Calculated properties

1. ordered HgSe0.6Te0.4 (Imm2, orthorhombic): DFT (LDA) (remark: doubtful: it includes the strain energy of another functional's geometry) formation energy -0.16 eV per atom
2. AlCo2W (P4/mmm, tetragonal): DFT-r2SCAN formation energy -0.19 eV per atom
3. ordered BeSn0.5Si0.5As2 (I-4, tetragonal): DFT (LDA) (remark: doubtful: it includes the strain energy of another functional's geometry) formation energy -0.18 eV per atom
4. O12Pb4SnTi2Zr (Fmm2, orthorhombic): DFT-PBEsol formation energy -2.19 eV per atom
5. Hf2WCr3 (R-3m): r2SCAN+rVV10 formation energy 0.04 eV per atom
6. INaO6Sr2 (Fm-3m, cubic): DFT (LDA) formation energy -2.23 eV per atom
7. As2Ca2Pt (C2/m, monoclinic): PET-OMat-S (machine-learned potential) formation energy -1.00 eV per atom
8. ordered Cs0.5Rb0.5ZnP (P-3m1, trigonal): r2SCAN+D3(BJ)-ATM formation energy -0.55 eV per atom